Simulation summary

crystal  space group  case  theory  remark  result
wurtzite GaN  P63mc  Be on Ga's site next to Fe on Ga's site, in its lowest form at each charge  DD-r2SCAN  not checked against measurements  lowest principal value of the elastic dipole (positive if it expands the crystal) (charge 0) -6.4 eV; middle principal value of the elastic dipole (positive if it expands the crystal) (charge 0) -5.0 eV; highest principal value of the elastic dipole (positive if it expands the crystal) (charge 0) -1.5 eV
Ge(111), with one Cl on each top Ge atom  -  etch step (*Ge)GeCl3 + *Ge-Cl → *Ge-*Ge + GeCl4(g), where the two that stay were already bonded before the step (GeCl4 leaving, with a neighbour's Cl; once the site has reacted with 2 HCl), 1.25 nm² cell  rev-vdW-DF2//r2SCAN+rVV10  r2SCAN+rVV10 missed its lab check on desorption; includes the strain of a crowded layer  reaction energy (to the separated products) -0.06 eV
ZrSiO4  I41/amd  interstitial H next to interstitial H, charge -1, spin 1/2, about C1 symmetry, nucleus: Si with 4 O at 1.61 to 1.64 Å, 3.69 Å from the atom with the most spin  DD-PBE0 on HSE06 geometries  this charge is never the stable one; the isotropic part lacks core polarization  isotropic ²⁹Si hyperfine coupling a -2.34 MHz; axial ²⁹Si hyperfine coupling b (A∥ = a + 2b) -0.61 MHz
Ca-substituted ZnO in the rocksalt structure (Ca cation-site fraction 41.7%)  -  stress-free, one quasi-random Zn28Ca20O48 cell  DFT (r2SCAN)  not checked against measurements  lattice constant a 4.518 Å
2H-aluminum nitride  -  scandium on the aluminum site next to titanium on the aluminum site (ScAl–TiAl), charge -1, spin 1, about Cs symmetry, nucleus: Al with 4 N at 1.85 to 1.92 Å, 3.27 Å from the atom with the most spin, mean of 2 alike  DD-PBE0 on HSE06 geometries  the isotropic part lacks core polarization  isotropic ²⁷Al hyperfine coupling a 2.83 MHz; axial ²⁷Al hyperfine coupling b (A∥ = a + 2b) 0.34 MHz
rhombohedral LAO  -  arsenic on the lanthanum site (AsLa)  hybrid DFT (HSE06)  -  distance from the As atom to its nearest neighbour, O (charge +2) 1.77 Å; displacement of the As atom from the lattice site (charge +2) 1.19 Å; distance from the As atom to its nearest neighbour, O (charge 0) 1.85 Å; displacement of the As atom from the lattice site (charge 0) 0.74 Å; distance from the As atom to its nearest neighbour, O (charge -1) 1.88 Å; displacement of the As atom from the lattice site (charge -1) 0.44 Å
a 4-atom Fe cluster on bare GaAs(110)  -  lowest flat-lying form  r2SCAN+rVV10  an atom lies within the surface; its magnetic state differs between methods; the flat form isn't level  shortest Fe-Fe distance within the cluster 2.36 Å; shortest distance to a surface As atom 2.33 Å; net Bader charge on the cluster 1.39 e; net Hirshfeld spin moment on the cluster 10.7 μB; adhesion energy against the free cluster frozen in this shape (positive if bound) 8.36 eV
V_C close to the interface between nitrided SiO$_{2}$ and the polar faces of 4H-SiC  -  3.8 Å into the 4H-SiC from interface 1, the Si face, (0001), of 4H-SiC against nitrided SiO2, at a site bonded to 4 Si  TASK  one site in one model; the same calculation in HSE06 missed its lab check  transition level above valence band of 4H-SiC (+2/+1) 1.17 eV; transition level above valence band of 4H-SiC (+1/0) 1.33 eV; transition level above valence band of 4H-SiC (0/-2) 2.18 eV